DFT results

low quartz SiO2(10-10) with 7.6 vicinal hydroxyls per nm², Cl atom (bonded to Hf; 4.6 Å above the adsorbate-free surface's top heavy atom) of intact adsorbed HfCl4, surface coverage 0.76 nm⁻²
functional: HSE06 ΔSCF on r2SCAN+rVV10 geometries
remark: its lab check passed, but had no case like this
core-level Cl 2p3/2 binding energy (from the vacuum level of the adsorbate-free surface, calibrated to one measured line): 204.55 eV

free-standing (011) slab of polar orthorhombic (Pca21) HfO2 with 8 cation layers, polarization along the c axis, (1×2) surface cell, 1 O²⁻ added to the positive side and 1 removed from the negative side per 74 Å²
functional: PBEsol on r2SCAN+rVV10 geometries
remark: not checked against measurements; the bare film is only metastable
energy change from the bare film (per pair of charges put on the faces, negative if favorable): -1.356 eV